orthorhombic Ca$_3$AgAu$_2$ in Cmmm by r2SCAN -> mean atoms-in-molecules (AIM) basin volume for Ca 14.2 Å^3, mean atoms-in-molecules (AIM) basin volume for Ag 31.8 Å^3, mean atoms-in-molecules (AIM) basin volume for Au 34.7 Å^3
tetragonal CsRu$_2$As$_2$ in I4/mmm, ruthenium-99 Mössbauer spectra by r2SCAN -> chemical isomer shift of Ru relative to ruthenium metal -0.46 mm/s, quadrupole coupling eQV_zz at the Ru site 0.28 mm/s, principal component of the electric field gradient at the ruthenium site 3.57 ×10²¹ V/m², asymmetry parameter of the electric field gradient at Ru 0.00
V3MoMn2 in P4/mmm by r2SCAN -> ħω_p 3.58 eV, v$_F$,rms 4.33 ×10⁵ m/s, ρ$_{0λ}$ product 17.5 ×10⁻¹⁶ Ω m², lowest plasma frequency ω$_p$ 1.38 eV, largest principal value of ω$_p$ 4.27 eV, product of resistivity and electron mean free path along the most favourable axis 12.6 ×10⁻¹⁶ Ω m²
orthorhombic ScMn$_6$Al$_6$ in Imm2 by r2SCAN -> NN Mn–Mn separation 2.48 Å, nearest-neighbour Mn–Al distance 2.58 Å, nearest-neighbour Sc–Al distance 2.94 Å
monoclinic Y$_6$C$_2$Se$_2$S in C2/m by r2SCAN -> number of 4d electrons per yttrium atom in filled states 2.0, number of 2p electrons per carbon atom in filled states 3.4, band center ε_2p − E$_F$ of occupied C states -2.27 eV, number of 4p electrons per selenium atom in filled states 4.6, band center ε_4p − E$_F$ of occupied Se states -4.58 eV, number of 3p electrons per sulfur atom in filled states 4.6
monoclinic Li$_5$NbO$_5$ in C2/c by r2SCAN -> number of 4d electrons per niobium atom in filled states 2.7, occupied Nb 4d band center relative to the valence band maximum -3.27 eV, number of 2p electrons per oxygen atom in filled states 5.1, occupied O 2p band center relative to the valence band maximum -1.75 eV
Rb3PbHg2F9 in P-3m1 by r2SCAN -> calculated smallest valence-to-conduction band separation at the same k-point 2.70 eV, calculated energy gap including spin-orbit interaction 1.55 eV
tetragonal PrB$_4$ (praseodymium tetraboride) in P4/mbm by r2SCAN -> elastic constant C$_{11}$ 424 GPa, elastic constant C$_{12}$ 64.1 GPa, elastic constant C$_{13}$ 49.6 GPa, elastic constant C$_{33}$ 427 GPa, elastic constant C$_{44}$ 142 GPa, elastic constant C$_{66}$ 152 GPa
K2UPuSe4 in P2/m by r2SCAN+rVV10 -> energy above the convex hull 0.0 meV atom⁻¹, cohesive energy 4.54 eV per atom, mass density 6.04 g/cm^3
rhombohedral LuAg$_3$Cl$_6$ in R-3 by r2SCAN+rVV10 -> nearest-neighbour Lu–Cl distance 2.58 Å, nearest-neighbour Ag–Cl distance 2.62 Å
orthorhombic CoRh$_5$Ga$_6$ in Immm by r2SCAN -> elastic constant C$_{44}$ 84.7 GPa, elastic constant C$_{55}$ 50.9 GPa, elastic constant C$_{66}$ 87.6 GPa
cubic Fr$_2$AgInBr$_6$ in Fm-3m by r2SCAN+rVV10 -> formation energy -1.35 eV per atom
tetragonal U$_2$Co$_2$In in P4/mbm by r2SCAN -> CIELAB lightness 81, CIELAB a* (+ red, − green) 0.00, CIELAB b* 4, C* 4
trigonal Ta$_3$CrAl$_2$C$_2$ in P3m1 by r2SCAN -> ε$_1$ at 633 nm 3.9, imaginary permittivity ε″ at 633 nm 20
hexagonal WMo$_3$Te$_2$Se$_6$ in P-6m2 by r2SCAN+rVV10 shifted to the HSE06 gap -> n$_o$(589 nm) 4.74, refractive index at 589 nm for light polarized along c 3.66
triclinic C$_8$H$_{20}$N$_6$NiS$_2$ in P-1 by r2SCAN+rVV10 -> m$_e$* (DOS) 7.4 m_e, effective density of states at the conduction band edge at room temperature 5.1e+20 cm⁻³, energy separation to the next conduction band 1.81 eV, m$_h$* 19 m_e, density of states effective mass of holes 15 m_e, N$_V$ (300 K) 1.4e+21 cm⁻³